Simulation summary

formula  system  functional  remark  result
P-3m1 Pt2Al3(01-12) with one adsorbed F atom per cell  151 Å² surface cell  r2SCAN + Boltzmann transport  this method missed its lab check on pure metals  diffuseness 1 - p of electron scattering (share of drift momentum lost, 0 if specular) 0.546; added resistivity times thickness per surface of a thick film (averaged over current directions) 15.76 μΩ cm nm; added resistivity times thickness per surface of a thick film (current along [2-1-10]) 4.16 μΩ cm nm; added resistivity times thickness per surface of a thick film (current along [01-1-1]) 27.54 μΩ cm nm; diffuse-scattering cross-section per defect 4.2 Å²; rise in resistivity times thickness over the clean surface's, scaled to one defect per nm² 1.20 μΩ cm nm
CaF2-type CoSi₂(110) with a single adsorbed Cl atom per supercell  120 Å² surface cell  PBEsol + Boltzmann transport  the same calculation in r2SCAN missed its lab check on pure metals; the bare face reconstructs in this cell  diffuseness 1 - p of electron scattering (share of drift momentum lost, 0 if specular) 0.513; added resistivity times thickness per surface of a thick film (averaged over current directions) 8.71 μΩ cm nm; added resistivity times thickness per surface of a thick film (current along [1-10]) 7.31 μΩ cm nm; added resistivity times thickness per surface of a thick film (current along [001]) 10.12 μΩ cm nm; diffuse-scattering cross-section per defect 25.2 Å²; rise in resistivity times thickness over the clean surface's, scaled to one defect per nm² 4.28 μΩ cm nm
bcc W(100) with a single Ru adatom per supercell  161 Å² surface cell  PBEsol + SOC + Boltzmann transport  the same calculation in r2SCAN missed its lab check; the bare face reconstructs in this cell  diffuseness 1 - p of electron scattering (share of drift momentum lost, 0 if specular) 0.615; added resistivity times thickness per surface of a thick film 12.43 μΩ cm nm; diffuse-scattering cross-section per defect 30.9 Å²; rise in resistivity times thickness over the clean surface's, scaled to one defect per nm² 6.24 μΩ cm nm
atomic copper on the aluminum-terminated (110) facet of the CuAl₂ θ phase (one adatom per cell)  cut with its top layer 1.35 Å above the next (Al) layer, termination variant 1, 163 Å² surface cell  PBEsol + Boltzmann transport  the same calculation in r2SCAN missed its lab check on pure metals  diffuseness 1 - p of electron scattering (share of drift momentum lost, 0 if specular) 0.388; added resistivity times thickness per surface of a thick film (averaged over current directions) 4.85 μΩ cm nm; added resistivity times thickness per surface of a thick film (current along [001]) 4.06 μΩ cm nm; added resistivity times thickness per surface of a thick film (current along [1-10]) 5.65 μΩ cm nm; diffuse-scattering cross-section per defect 2.0 Å²; rise in resistivity times thickness over the clean surface's, scaled to one defect per nm² 0.25 μΩ cm nm